DFT results

| formula | space group | case | theory | remark | result |
|---|---|---|---|---|---|
| SrYLuF8 | C2 | - | DFT-HSE06 | - | calculated E_g 9.36 eV |
| SrY4Se5 | R-3m | Lu_Y center (site 2 of 2), with 6.25% lutetium | vdW-DF | - | near-Fermi-level density of states (DOS, window half-width ≈ 0.4 eV) 0.418 states/eV per atom |
| ZrTi2Ru3 | P4/mmm | (110) surface, film 6.6 angstroms in thickness | DFT-r2SCAN | - | calculated E_g 0.00 eV |
| ScTeS | Cmcm | neutral V_Sc center, 36-atom supercell, elemental reference states | optPBE-vdW | doubtful: it includes the strain energy of another functional's geometry | formation energy E_f 3.76 eV |
| Cs2PbCrCl6 | I4/m | Bi_Pb center, sublattice concentration 1/4 | HISS | - | net spin magnetization integrated over the cell 17 μ_B; largest single-site spin moment (m_max) 3.743 μ_B |
| orthorhombic perovskite NaFeF3 | - | (001) surface, film 8.1 angstroms in thickness | DFT-PBEsol | - | net magnetization 0.80 μB/atom |
| Ba2Cd2As3 | C2/m | Zn_Cd center (site 2 of 2), sublattice concentration 1/12 | DFT-PBEsol | - | energy of substitution 0.05 eV |
| L10 CoNi | - | neutral O_i center, 32 atoms per supercell | DFT-PBEsol | - | near-Fermi-level density of states (DOS, window half-width ≈ 0.4 eV) 1.170 states/eV per atom; spin polarisation of the electronic states near the Fermi level -64.57 %; largest single-site spin moment (m_max) 1.663 μ_B |
| La2PtAs | Cmcm | (110) surface, 8.1 Å film | MGGAC | - | work function 2.31 eV |
| HfZr3 | Pmm2 | neutral Zr_i center, 32-atom supercell, Zr-rich conditions | SevenNet-l3i5 (machine-learned potential) | - | formation energy E_f 2.60 eV |
| In2GaP2Sb | I-4m2 | (100) surface, film 4.2 angstroms in thickness | HISS | - | calculated minimum direct band gap 1.436 eV |
| CoAl5 | P-3m1 | Ge substituting for Al (site 2 of 3), 1 in 20 | DFT (LDA) | - | near-Fermi-level density of states (DOS, window half-width ≈ 0.4 eV) 0.514 states/eV per atom; spin polarisation of the electronic states near the Fermi level -14.62 %; net spin magnetization integrated over the cell 1.83 μ_B; largest single-site spin moment (m_max) 0.519 μ_B |